[PBE0-D3(BJ)] gas-phase reaction TiCpF3 → TiCpF2 + F: Ti-L bond length in the reactant (L = leaving ligand, bound through F) = 1.769 Å, overall Wiberg-Mayer bond order between the leaving ligand and the rest of the complex = 0.85, compliance-based force constant of the bond that breaks = 404 N/m, Bader charge of the leaving ligand in the reactant = -0.65 e, electronic dissociation energy to frozen fragments = 557 kJ/mol
[PBE0-D3(BJ)] gas-phase reaction Ti(C5Me5)F3 → Ti(C5Me5)F2 + F: Ti-L bond length in the reactant (L = leaving ligand, bound through F) = 1.784 Å, overall Wiberg-Mayer bond order between the leaving ligand and the rest of the complex = 0.80, compliance-based force constant of the bond that breaks = 374 N/m, Bader charge of the leaving ligand in the reactant = -0.67 e, electronic dissociation energy to frozen fragments = 576 kJ/mol